Crystal	Symmetry	Theory	Result
BaNbF6	P-1	r²SCAN	energy above the hull (EAH) 33 meV/atom; cohesion energy 5.39 eV atom⁻¹; density ρ 4.86 g/cm^3
LaGeSi	Immm, no. 71	r²SCAN	real dielectric function ε_1(633 nm) -4.2; absorptive part ε_2 of the complex permittivity for 633 nm light 18